hexagonal La2O3, nitrogen-on-oxygen substitution complexed with a nitrogen-on-oxygen substitution, charge +1, spin 1/2, on the O site with 6 La at a mean 2.73 Å and the O site with 4 La at a mean 2.39 Å, about Cs symmetry | r2SCAN on HSE06 geometries (remark: this charge is never the stable one) | total spin-up minus spin-down population of the La atoms 0.10 electrons | total spin-up minus spin-down population of the N atoms 0.84 electrons | total spin-up minus spin-down population of the O atoms 0.06 electrons